Ti substituting for Al at the coincidence interface of RuAl(110) with Ti-terminated TiN(111), on the most strongly compressed Al site, 1.64 nm²/solute, 13:21 matched surface cells, rotated 11.3°, TiN strained by 1.7%/-1.2% by r2SCAN (remark: not checked against measurements; an idealized interface, with no sites tried inside the TiN) → E_seg relative to a substitutional site in bulk RuAl (negative if bound) 0.14 eV
Mn substituting for Al at the coincidence interface of RuAl(110) with Si-terminated 3C-SiC(111), one impurity atom per 1.64 nm², near-coincidence match of 13:20 surface cells, in-plane rotation 16.1°, misfit accommodated by straining SiC 0.8% and -1.3% by RPBE (remark: not checked against measurements; an idealized interface, with no sites tried inside the SiC) → energy change on moving the solute from a substitutional site in bulk RuAl to the most stable segregation site -0.02 eV
P substituting for Ru at the coincidence interface of RuAl(110) with Ta-terminated WC-type TaN(0001), one impurity atom per 1.51 nm², near-coincidence match of 6:10 surface cells, in-plane rotation 24.7°, misfit accommodated by straining TaN 1.6% and -0.5% by RPBE (remark: not checked against measurements; an idealized interface, with no sites tried inside the TaN; a lower, rearranged form isn't counted) → energy change on moving the solute from a substitutional site in bulk RuAl to the most stable segregation site -0.92 eV
substitutional Ti at the Ru site of the Σ5 (210)[001] symmetric tilt grain boundary in CsCl-type RuAl, 1.19 nm² per solute atom by RPBE (remark: not checked against measurements) → energy change on moving the solute from a substitutional site in bulk RuAl to the most stable segregation site -1.78 eV
Ti substituting for Ru at the coincidence interface of RuAl(110) with O-terminated α-quartz SiO2(0001), one solute atom per 1.26 nm², matched at 10:6 surface cells, rotated by 0°, SiO2 strained by 1.1% and -1% by RPBE (remark: not checked against measurements; an idealized interface, with no sites tried inside the SiO2; the partner has distorted; the host has moments that may be an artifact; the interface was relaxed in a higher electronic state) → energy change on moving the solute from a substitutional site in bulk RuAl to the most stable segregation site -2.13 eV